At the BEEF-vdW level, Ba₂AgAuPb₁₂ (#139) (remark: doubtful: it includes the strain energy of another functional's geometry) shows an energy of mixing ΔE_mix (reference states: BaAgPb₆ and BaAuPb₆, both in space group P4/mmm) of -0.332 meV per atom.